Calculated properties

RaPtBr3Cl3 (Cm) by mBEEF => theoretical band gap 1.85 eV
Ti2AgAl3 (R-3m), neutral Ag vacancy, 24-atom cell by MS-PBEl (remark: doubtful) => net spin moment of the cell 7.985 μB, largest spin moment on one atom 0.914 μB
CaCo2SiP (I4mm), Ru substitutional on Co (Ru_Co), 1 in 10 by PBEsol => substitution energy -0.05 eV
C15 TiCo2, In substitutional on Co (In_Co), 1 in 16 by HSE06 => density of states within about 0.4 eV of the Fermi level 0.474 states/eV per atom, spin polarisation near the Fermi level 4.40 %, net spin moment of the cell 13.79 μB, largest spin moment on one atom 1.823 μB
YAlCO (P63mc) by LDA => hole mass (harmonic mean over directions) 0.638 m_e
MnAu8Cu2 (C2/m), (110) surface, 7.7 Å film by HSE06 => density of states within about 0.2 eV of the Fermi level 0.263 states/eV per atom, spin polarisation near the Fermi level -3.09 %
Heusler NbCo2Al (Fm-3m), V substituting for Nb, 1 in 8 by PBEsol+DMFT => largest lasting moment of a d shell in the paramagnet 0.597 μB, largest instantaneous moment of a d shell 1.847 μB
L10 MnPd, Mg substitutional on Mn (Mg_Mn), 1 in 16 by r2SCAN => density of states within about 0.4 eV of the Fermi level 0.317 states/eV per atom, spin polarisation near the Fermi level -1.30 %, net spin moment of the cell 4.562 μB, largest spin moment on one atom 4.263 μB
bismuth indium iron oxide (Bi2InFeO6) (R3), neutral Bi vacancy (V_Bi) (site 1 of 2), 30-atom cell by r2SCAN => net spin moment of the cell 12 μB, largest spin moment on one atom 4.048 μB
Ga5NPAs3 (Imm2) by r2SCAN+D3(BJ)-ATM => theoretical smallest direct gap 0.474 eV
intermetallic SrPd6In6 (C2/m), neutral In vacancy (V_In) (site 1 of 3), 26-atom cell by PBEsol => density of states within about 0.4 eV of the Fermi level 0.429 states/eV per atom
intermetallic Ni3CuSn3(010) (Cm), 8.1 Å film by r2SCAN+rVV10 => surface energy 1.37 J/m2
intermetallic Pd7Al (Fm-3m), neutral Pd antisite on the Al site (Pd_Al), 32-atom cell by r2SCAN => density of states within about 0.4 eV of the Fermi level 1.226 states/eV per atom
NbMn4P2 (P42/mnm), (100) surface, 13.4 Å film by PBEsol (remark: doubtful) => density of states within about 0.2 eV of the Fermi level 0.866 states/eV per atom, spin polarisation near the Fermi level -4.91 %, largest spin moment on one atom 3.162 μB
LaGa3 (C2/m), (100) surface, 10.9 Å film by r2SCAN => density of states within about 0.2 eV of the Fermi level 0.337 states/eV per atom
Na3CaYS4 (P-43m) by PET-OMAD-S (machine-learned potential) => volume 26.7 Å³/atom